Calculated properties

formula; case; method; remark; Bader charge of O (ground state) [e]; Bader charge of O (with the core hole, counting its charge) [e]
hydroxylated m-HfO2(-111) with terminal and bridging OH coverages of 2.3 and 2.3 nm⁻²; "surface O atom (bonded to Hf, and to Hf of the adsorbate; accepting an H bond from O; level with the adsorbate-free surface's top heavy atom) beside the adsorbed product of the step O-Hf(NEtMe)3* → O-Hf(NEtMe)(NMeCHMe)* + HNEtMe (earlier: Hf(NEtMe)4 binds at O-H and loses NEtMe as HNEtMe), coverage 0.76 per nm²"; r2SCAN on r2SCAN+rVV10 geometries; the product may have lower forms; -1.24; -0.75
a-SiO2 functionalized with OH at 4.1 groups/nm²; "surface O atom (bonded to Si, and to Si of the adsorbate; 0.4 Å below the adsorbate-free surface's top heavy atom) beside the adsorbed product of the step O-H* + SiMe3(OMe) → O-SiMe2(OMe)* + CH4, coverage 0.69 per nm²"; r2SCAN on r2SCAN+rVV10 geometries; "one small patch, and a learned potential made the glass; the surface is metastable, as it has a lower form; the product may have lower forms"; -1.63; -0.90
a-Al2O3 functionalized with OH at 7.2 groups/nm²; "surface O atom (bonded to H and 2 Al; donating an H bond to O; 2.5 Å below the adsorbate-free surface's top heavy atom) beside intact adsorbed SiH2Cl2, coverage 0.90 per nm²"; r2SCAN on r2SCAN+rVV10 geometries; "one small patch, and a learned potential made the glass; the surface is metastable, as it has a lower form; a bond of the surface opens"; -1.56; -0.92
fluorinated anatase TiO2(001), with 4.7 terminal F per nm²; "surface O atom (bonded to 2 Ti; 0.9 Å below the surface's top heavy atom; one of 6 alike)"; r2SCAN on r2SCAN+rVV10 geometries; the real surface's full reconstruction is left out; -1.07; -0.68